DFT results

## Cs2PdCl2F2 in Cmmm
G0W0@r2SCAN results
quasi-particle gap from single-shot GW: 4.86 eV

## rhombohedral indium trifluoride in R-3c, #167
G0W0@r2SCAN results
quasi-particle gap from single-shot GW: 8.50 eV
experiment: band gap 8.2 eV